Computed values

GaN (gallium nitride), interstitial H atom, q = -1, C3v by PBEsol at r²SCAN's lattice -> mean distance from H to 3 Ga neighbours (for the defect's H) 1.840 Å